crystal	space group	theory	result
Pa2LiRb3Te6	C2/m, monoclinic	r2SCAN+rVV10 shifted to the HSE06 gap	RI (λ = 589 nm, ⊥ ab plane) 2.29; refractive index along the b axis at 589 nm 2.46; index of refraction for a-polarized light (589 nm) 2.46
Sn4In2Sr3	C2/m, monoclinic	DFT (r2SCAN)	V_zz(In) 8.36 ×10²¹ V/m²; η_Q(In) 0.67; magnitude of C_Q(In) 156 MHz; highest-frequency In NQR line 25.0 MHz